HSE06 hybrid DFT gives Sn3Si5GeC3 [Cm] (remark: doubtful: the gap is so narrow that the bands may be inverted) an electron band mass of 0.12 m₀.
r2SCAN+rVV10 gives Cd3Zn2SeSTe3 [Cm] an average volume per atom of 28.4 Å³/atom.
LDA (VWN) gives molybdenum ruthenium silicide (MoRu2Si) [No. 123] a near-Fermi-level density of states (DOS, window half-width ≈ 0.2 eV) of 0.614 states/eV per atom and an average Fermi velocity of 5.084 10⁵ m/s.
HSE06 hybrid DFT gives intermetallic TiCu2Al [No. 225] (+3% uniaxial strain along [110]) (remark: without LO-TO splitting) a maximum zone-center phonon frequency (no LO-TO splitting) of 306 cm-1.
r2SCAN+rVV10 predicts that sodium molybdenum aluminum fluoride (NaMoAl2F6) [No. 225] has a net magnetization of 0.30 μB per atom.
HSE06 hybrid DFT predicts that diyttrium carbide electride (+3% shear strain between [11-20] and [1-100]) has a lowest ω_opt(Γ) (< 0 if imaginary) of 127.0 cm-1.
DFT (PBEsol) predicts that intermetallic TaVPt6 [No. 65] has a lowest ω_opt(Γ) (< 0 if imaginary) of 60.45 cm-1.
DFT (PBEsol) gives TaNbCN [No. 187] a near-Fermi-level density of states (DOS, window half-width ≈ 0.2 eV) of 0.495 states/eV per atom, an isotropic shear modulus μ (Hill approximation) of 190.6 GPa, a VRH-averaged elastic modulus E of 477.2 GPa, a c11 of 575.3 GPa, a c12 of 201.1 GPa and a c13 of 130.3 GPa.